Computed values

## Si₃GeSn₂ (No. 156), (11-20)-oriented surface, 8.3 Å film, hydrogen-capped
PBE+D3 results
electron affinity (EA): 3.41 eV

## Si₂GeN₄ (No. 11), (010)-oriented surface, 5.9 Å film
PBEsol results
electron affinity (EA): 4.33 eV

## Sb₂Se₂Te, 2D form, under -1.6% of biaxial strain in its plane
PW91 results
remark: doubtful
electron affinity (EA): 4.13 eV

## ordered Sn₀.₅Si₀.₅O₂ (No. 18), (010)-oriented surface, 4.9 Å film
r2SCAN results
electron affinity (EA): 4.76 eV

## 1T-HfSe2 (P-3m1), sheet, 2 layers
LDA results
electron affinity (EA): 5.35 eV

## NaCl-type SrS, (001)-oriented surface, 17.9 Å film
PBE+D3(BJ) results
electron affinity (EA): 1.72 eV

## ordered GeS₀.₅Se₀.₅ (No. 11), 2D form, 4 layers
rev-vdW-DF2 results
electron affinity (EA): 3.86 eV

## CdZnO2 (P3m1), (11-20) surface, 10.1 Å film
r2SCAN results
electron affinity (EA): 4.77 eV

## ordered Hf₀.₅Zr₀.₅O₂ (No. 11), (010)-oriented surface, 3.6 Å film
PBE results
electron affinity (EA): 2.50 eV

## SnBiSbS4, neutral Bi-on-Sb antisite in a sheet, 28-atom cell
LDA results
remark: doubtful
electron affinity (EA): 5.45 eV

## B₂AsSb (No. 160), (11-20)-oriented surface, 7.0 Å film
HSE06 results
electron affinity (EA): 4.41 eV

## tetragonal AgInSe₂, (110)-oriented surface, 4.3 Å film
PBEsol results
electron affinity (EA): 4.04 eV